Simulation summary

HSE06 hybrid DFT gives BaSb₂As (space group C2/m, #12) a computed band gap of 0.0 eV.